crystal, system, functional, activation energy for silver vacancy hopping [eV]
delafossite silver indium oxide, "ion: Ag, by: vacancy, directions: 1", "r2SCAN (on a learned potential's structures, which DFT didn't relax again where its forces were small, with any size correction from that potential's own relaxations)", 0.46